Calculated properties

monoclinic CdH₃SI₃ in Pm, #6
functional: r2SCAN+rVV10 shifted to the HSE06 gap
energy at which direct absorption first reaches 1 per micrometre: 3.19 eV
computed absorption threshold measured from the band-gap energy: 0.06 eV
energy at which direct absorption first reaches 10 per micrometre: 4.37 eV
α at 589 nm (direct transitions only): 0.00 per μm
ideal solar cell efficiency for a 0.5 μm thick absorber with direct absorption only: 2.8 %

tetragonal Hf₂Pt₂Cu₂InAl in P-4m2, #115
functional: r²SCAN
modulus of the indium nuclear quadrupole coupling e²Qq/h: 11.9 MHz
highest nuclear quadrupole resonance frequency of indium: 1.98 MHz
Al-site Vzz: 0.18 ×10²¹ V/m²
ηQ(Al): 0.00
modulus of the aluminum nuclear quadrupole coupling e²Qq/h: 0.624 MHz
highest nuclear quadrupole resonance frequency of aluminum: 0.187 MHz